At the SevenNet-l3i5 (machine-learned potential) level, zinc orthosilicate in Fd-3m shows an energy relative to the Pbam phase of -52.94 meV/atom. At the PBE level, tantalum(V) oxide in I4/mmm (remark: doubtful: it includes the strain energy of another functional's geometry) shows an energy relative to the Pbam phase of 52.09 meV/atom. According to r2SCAN, cubic PbZrO3 in Pm-3m has an energy relative to the Pbam phase of 55.58 meV/atom.